Simulation summary

## amorphous Al2O3 bearing 7.2 fluorine atoms per square nanometer, O atom (bonded to H and C, and to Al of the surface) of intact adsorbed iPrOH, 0.90 nm⁻² coverage
r²SCAN on r²SCAN+rVV10 geometries results
remark: one small patch, and a learned potential made the glass; the surface is metastable, as it has a lower form
Bader charge of O (ground state): -1.29 e
Bader charge of O (with the core hole, counting its charge): -0.93 e
adsorbate's gain of Bader electrons with the core hole (which overstates the charge transfer): 0.10

## manganese substituted for aluminum at the coincidence interface of NiAl(110) and oxygen-terminated alpha-quartz SiO2(0001), solute replacing Al, d = 1.2 Å from the interface plane, solute density 1/1.74 nm⁻², coincidence cell 15:8, twist 30°, ε(SiO2) = 2.9%, 0.8%
r²SCAN results
remark: not checked against measurements; an idealized interface, with no sites tried inside the SiO2; the partner has distorted
segregation energy from a substitutional site in bulk NiAl (negative if bound): -0.18 eV

## free-standing Hf0.5Zr0.5O2 slab (parent phase: polar orthorhombic Pca21, orientation: (111), cation layers: 5), [001] polar axis, Hf and Zr on alternating atomic planes, adsorption of 2 H2O per face plus transfer of 1 H⁺ from the positive to the negative face in each 45 Å² cell
r²SCAN+rVV10 results
remark: the same calculation in HSE06 missed its lab check; sensitive to the arrangement of H; the k-mesh can miss a band edge
ionisation energy (from the bulk band edge, polarization's positive face): 6.20 eV
ionisation energy (from the bulk band edge, polarization's negative face): 6.26 eV

## zinc-blende Ge0.5Si0.5 (F-43m, No. 216), I_Ge defect
r²SCAN with HSE06 band edges results
highest stable charge: 2 e

## SiGe oxide etching by acid hydrolysis with H3O⁺(aq) (cluster Si(OH)3-OGe(OH)3, Si-O bond broken), 1 M etchant, 3 more waters treated explicitly, associative channel
ωB97M-V/C-PCM//B3LYP-D4 results
remark: this method missed its lab check; probably too high, as the hydronium must stay beside the bond
Gibbs energy barrier at 25 °C (largest rise from the reactants or any minimum reached first): 92.3 kJ/mol
log10 of the Eyring rate per bond in s⁻¹ (25 °C, 1 mol/L of etchant): -3.4

## the aqueous cleavage of the Si-O bond of Si(OH)2-O in the ring Si(OH)2O(Si(OH)2O)3 (a cluster model of SiO2) by F⁻, 3 further explicit waters, etchant at 1 mol/L, associative path
ωB97M-V/SMD//B3LYP-D4 results
remark: this method missed its lab check
Gibbs energy barrier at 25 °C (largest rise from the reactants or any minimum reached first): 47.9 kJ/mol
log10 of the Eyring rate per bond in s⁻¹ (25 °C, 1 mol/L of etchant): 4.4
log10 of the second-order Eyring rate constant per bond in L mol⁻¹ s⁻¹ (25 °C, dilute limit): 7.1

## gas-phase dissociative electron attachment e⁻ + Mo(MeCp)(CO) → Mo(CO) + MeCp⁻
B2GP-PLYP-D3(BJ)//ωB97X-D3(BJ) results
remark: not checked against measurements; a ground state's spin is unsure; spin-contaminated
thermochemical threshold energy at 0 K: 2.90 eV

## intermediate complex in the ligand exchange Co(CH2CHCH2)(CO)3 + AlH3 → CoH(CO)3 + AlH2(CH2CHCH2) in the gas phase, off-pathway species, S = 0, with both reactant-side and product-side bonds
ωB97X-V results
Al-C distance (bond that the reaction forms): 2.30 Å
Al-C Mayer bond order (bond that the reaction forms): 0.74

## layer of Cl adatoms on the Si-terminated (112) surface of tetragonal WSi2, slab area 1.24 × 10⁻¹⁴ cm² per cell
rev-vdW-DF2 results
remark: not checked against measurements
mean formation energy per adsorbate (0.8 per nm², against Cl2(g)): -2.40 eV
mean formation energy per adsorbate (3.2 per nm², against Cl2(g)): -2.35 eV
mean formation energy per adsorbate (4.8 per nm², against Cl2(g)): -2.30 eV

## O_i defect in amorphous In-Zn oxide, cation ratio In:Zn = 5:1, at a site where it rests at charge 0 as a peroxide ion, with O bonded to In at 2.24 Å, In at 2.26 Å, In at 2.48 Å, and O bonded to Zn at 1.99 Å, In at 2.16 Å, In at 2.47 Å
HSE results
remark: a learned potential made the glass; not checked against measurements, and a related check on crystals missed; one site in one model
transition level above valence band (0/-2): 1.33 eV

## TiN(100) surface without adsorbates, reaction Ru(dmbd)(CO)3 → Ru(dmbd)(CO)2* + CO* (dissociative adsorption; dmbd = 2,3-dimethylbutadiene), slab model with a 1.16 nm² lateral cell
rev-vdW-DF2//r²SCAN+rVV10 results
remark: not checked against measurements
adsorption energy before reaction (negative if bound): -1.26 eV

## a-In–Ga–Zn–O with cation ratio In:Ga:Zn = 1:3:2, In atom (neighbours O at 2.04, 2.16, 2.18, 2.21, 2.21 and 2.30 Å; nearest metal Ga at 2.98 Å; 4.09 Å from the defect) at interstitial H (charge 0; as H on metal; nearest metals Zn at 1.6 Å, Ga at 2.5 Å, Zn at 2.8 Å, Ga at 3.0 Å and In at 3.2 Å)
HSE06 on r²SCAN geometries results
remark: a learned potential made the glass; the structure isn't a minimum in HSE06; this method's Ga and In couplings were 30 to 70% too small in two measured radicals; the isotropic part lacks core polarization; this form is never the stable one in HSE06
isotropic ¹¹⁵In hyperfine coupling: -24.5 MHz
principal ¹¹⁵In hyperfine value (smallest in size): -21.0 MHz
principal ¹¹⁵In hyperfine value (middle in size): -26.1 MHz
principal ¹¹⁵In hyperfine value (largest in size): -26.4 MHz